DFT results

γ-cobalt metavanadate
functional: r2SCAN+U
calculated least direct gap: 2.07 eV

VOF3 in P42nm
functional: HSE06+D3
calculated least direct gap: 5.62 eV
density: 3.05 g/cm³
experimental value: VOF3 (phase not stated): density 2.459 g/cm³ (293 K, pycnometry)

Ag2BaS2 in No. 164
functional: HSE06
calculated least direct gap: 1.97 eV
density: 5.72 g/cm³
energy above competing phases: 25 meV/atom

Pb3Cs4P4S15 in No. 1
functional: r2SCAN
calculated least direct gap: 2.14 eV